Calculated properties

formula & case & method & remark & initial-state O 1s core-level binding energy shift relative to the O average in the defect-free film [eV] & O 1s BE shift (initial state only, same atom, defective minus pristine) [eV] \\
\hline
a-InGaZnO$_{4}$ cooled at a rate of 270 × 10¹² K/s & O atom (bonded to 1 In, 2 Ga and 1 Zn; to 1 In and 2 Ga without the defect; 2.51 Å from the defect) at interstitial H (charge -1; as H on metal; nearest metals Ga at 1.6 Å, Ga at 2.2 Å, In at 2.2 Å, Ga at 2.8 Å and Zn at 3.0 Å) & r²SCAN & not checked against measurements; a learned potential made the glass; usually not the lowest form at this charge; without the cell's charged background, about 0.2 eV higher per unit of positive charge; with the core hole its sign may differ & -0.21 & -0.24 \\